compound & system & method & remark & core-level Si 2p3/2 binding energy (from the vacuum level of the adsorbate-free surface, calibrated to one measured line) [eV] & core-level Si 2p3/2 binding-energy shift (relative to the substrate's own line) [eV] & initial-state part of the Si 2p3/2 shift (relative to the substrate's own line) [eV] & final-state (screening) part of the Si 2p3/2 shift (relative to the substrate's own line) [eV] \\
\hline
bare (0001) β-Si3N4 & surface Si atom (bonded to 3 N, and to F of the adsorbate; 0.4 Å below the adsorbate-free surface's top heavy atom; one of 2 alike) beside reacted SiF4 (split into F3Si (on N and Si) and F (on Si)), adsorbed at an areal density of 0.67/nm² & r2SCAN ΔSCF on r2SCAN+rVV10 geometries & its lab check passed, but had no case like this; the surface is metastable, as it has a lower form; other products may be lower & 107.67 & 0.86 & 0.71 & 0.15 \\